[r²SCAN] TaSiC2 (Cm), P substituting for C (site 5 of 8), 1 in 24: lattice constant a = 5.562 Å, lattice constant b = 3.222 Å, lattice constant c = 22.34 Å, mean distance from the doped site to its 4 nearest neighbours = 2.353 Å, change in volume per atom = 1.760 %
[HSE06] Lu2ZrO5 (lutetium zirconium oxide) (Cmcm): lattice constant a = 4.062 Å, lattice constant b = 10.96 Å, lattice constant c = 10.77 Å, density = 7.218 g/cm³, mean distance to the nearest neighbour = 2.102 Å, shortest distance between two atoms = 2.016 Å
[HSE06] Na2CaGeCl6 (R3), substitutional iodine impurity at the chlorine site (site 1 of 2), 1 in 24: lattice constant a = 7.025 Å, lattice constant c = 18.76 Å, mean distance from the doped site to its 4 nearest neighbours = 3.031 Å, change in volume per atom = 1.782 %
[r2SCAN+rVV10] HfTe (P4/nmm): lattice constant a = 3.703 Å, lattice constant c = 7.220 Å, density = 10.27 g/cm³, mean distance to the nearest neighbour = 2.931 Å, mean distance from Hf to its 9 nearest neighbours = 3.033 Å
[HSE06] ordered Cd0.5Zn0.5S (I-4m2), substitutional selenium impurity at the sulfur site (next to 2 Cd and 2 Zn), 1 in 16: lattice constant a = 8.030 Å, lattice constant c = 11.35 Å, mean distance from the doped site to its 4 nearest neighbours = 2.535 Å, change in volume per atom = 0.884 %
[r²SCAN] Ge6C (C2/m): lattice constant a = 16.54 Å, lattice constant b = 3.791 Å, lattice constant c = 9.343 Å
[r²SCAN] Y4SiGeS2 (I-4m2): lattice constant a = 5.714 Å, lattice constant c = 11.46 Å
[r²SCAN] ordered Si0.5Sn0.375Ge0.125 (P-43m): lattice constant a = 5.898 Å
[HSE06] geikielite (MgTiO3), substitutional cadmium impurity at the magnesium site, 1 in 8: lattice constant a = 5.073 Å, lattice constant c = 13.98 Å, mean distance from the doped site to its 6 nearest neighbours = 2.254 Å, change in volume per atom = 2.008 %
[r²SCAN] Hf5In (P-62m), Zr substituting for Hf (next to 10 Hf and 2 In), 1 in 30: lattice constant a = 5.485 Å, lattice constant c = 5.087 Å, mean distance from the doped site to its 12 nearest neighbours = 3.158 Å, change in volume per atom = 0.164 %
[r²SCAN] SrSc2O4 (strontium scandium oxide) (Cmcm): lattice constant a = 3.179 Å, lattice constant b = 10.45 Å, lattice constant c = 10.60 Å
[r²SCAN] Pd2SbTe3 (P-3): lattice constant a = 8.136 Å, lattice constant c = 5.154 Å